[PBEsol ΔSCF on r2SCAN geometries] cubic diamond (carbon), defect pair of substitutional magnesium and substitutional silicon, charge 0, atom: Mg with 9 C at 1.82 to 2.11 Å and 1 Si at 2.20 Å, part of the defect (remark: such values missed their lab check, which had only other elements; one k-point can split like atoms by about 0.3 eV; the frozen core may make Mg's shifts 10 to 20% too large): Mg 2p core-level shift with respect to Mg_C in the -2 charge state = 4.62 eV
[HSE06 ΔSCF on r2SCAN geometries] 4H-silicon carbide, defect pair of a substitutional chlorine impurity at the carbon site and a substitutional magnesium impurity at the silicon site, 4H polytype, charge +1, on the C site with 4 Si at 1.89 Å and the Si site with 4 C at 1.89 to 1.90 Å, atom: Mg with 3 C at 2.01 Å and 1 Cl at 2.33 Å, part of the defect (remark: such values missed their lab check, which had only other elements; the frozen core may make Mg's shifts 10 to 20% too large): Mg 2p core-level shift with respect to Mg_Si in the -2 charge state = 1.72 eV
[PBEsol ΔSCF on r2SCAN geometries] β-gallium oxide [C2/m], defect pair of a substitutional magnesium impurity at the gallium site and a substitutional sulfur impurity at the oxygen site, charge +3, on the O site with 3 Ga at 1.84 to 1.94 Å and the Ga site with 6 O at 1.94 to 2.07 Å, atom: Mg with 5 O at 1.93 to 2.20 Å and 1 S at 2.50 Å, part of the defect (remark: such values missed their lab check, which had only other elements; the frozen core may make Mg's shifts 10 to 20% too large): Mg 2p core-level shift with respect to Mg_Ga in the -1 charge state = 2.02 eV
[r2SCAN ΔSCF] baddeleyite-type hafnium oxide, defect pair of a substitutional magnesium impurity at the hafnium site and a copper interstitial, charge +1, atom: Mg with 7 O at 2.02 to 2.58 Å and 1 Cu at 2.51 Å, part of the defect (remark: such values missed their lab check, which had only other elements; the frozen core may make Mg's shifts 10 to 20% too large): Mg 2p core-level shift with respect to Mg_Hf in the -2 charge state = 0.62 eV, Mg 2p BE shift due to initial-state effects, relative to the Mg-on-Hf defect at q = -2 = 0.74 eV, final-state contribution to the Mg 2p core-level shift relative to Mg on the Hf site in charge state -2 = -0.12 eV